According to r2SCAN+rVV10, AuN2Te (No. 2) has a DOS effective mass m*_DOS (holes) of 3.9 m_e, a hole effective density of states (Nv) at 300 K of 2e+20 cm⁻³ and an energy spacing of the two uppermost valence bands of 0.04 eV.